Computed values

With r2SCAN+rVV10, we obtain for a wurtzite Ga0.67Sc0.33N(0001) film sandwiched between N-terminated TiN(111) electrodes under short-circuit conditions (8 cation planes thick, ordered alloy with zigzag chains of the rarer cation, rock-salt TiN strained to fit the film, abrupt single-domain model, at the interface that the polarization points toward) (remark: not checked against measurements) an areal density of contacts from the film's Ga to the electrode's N of 3.5 per nm², a shortest length of contacts from the film's Ga to the electrode's N of 2.01 Å, a mean length of contacts from the film's Ga to the electrode's N of 2.01 Å, an areal density of contacts from the film's Sc to the electrode's N of 10.6 per nm², a shortest length of contacts from the film's Sc to the electrode's N of 2.35 Å and a mean length of contacts from the film's Sc to the electrode's N of 2.36 Å. Calculations on a wurtzite Ga0.67Sc0.33N(0001) film sandwiched between N-terminated TaN(111) electrodes under short-circuit conditions (8 cation planes thick, ordered alloy with zigzag chains of the rarer cation, rock-salt TaN strained to fit the film, abrupt single-domain model, at the interface that the polarization points toward) with r2SCAN+rVV10 (remark: not checked against measurements; the electrode is strained by up to 6.5%; an electrode reconstructed) yield an areal density of contacts from the film's Ga to the electrode's N of 7.0 per nm², a shortest length of contacts from the film's Ga to the electrode's N of 1.96 Å, a mean length of contacts from the film's Ga to the electrode's N of 1.97 Å, an areal density of contacts from the film's Sc to the electrode's N of 3.5 per nm², a shortest length of contacts from the film's Sc to the electrode's N of 2.10 Å and a mean length of contacts from the film's Sc to the electrode's N of 2.10 Å.